{"compound": "CH3CH(CH3)OH* → CH3CH(CH3)O* + H* on Ru(0001) precovered with 9.8 CO/nm²", "system": "1.02 nm² cell", "method": "r2SCAN+rVV10//rev-vdW-DF2", "remark": "the same calculation in rev-vdW-DF2 missed its lab check on clean surfaces' barriers; the barrier may be too high, as the path starts above the reactants' lowest state; any barrier to entering the layer is left out", "transition-state energy referenced to the vapor-phase reactant [eV]": -0.22}